DFT results

| compound | method | remark | zero-point energy change on adsorption [eV] | net Bader charge on the adsorbate [e] | work function change on adsorption (one adsorbate per 2.45 nm²) [eV] | highest harmonic wavenumber of the adsorbate [cm-1] |
|---|---|---|---|---|---|---|
| Al(CH3CH(CH2)CH3)2Br adsorbed on Al-terminated D023-ZrAl3(110) | rev-vdW-DF2 | some starts fell apart, so it may be short-lived | -0.01 | -1.02 | -0.06 | 3000 |